First-principles data

Calculations on Ba6RuPo2 (Fm-3m) with r2SCAN+rVV10 yield a K0 of 17 GPa.

Calculations on Cs3CuTi2O6 (No. 1) with r²SCAN yield a K0 of 15 GPa.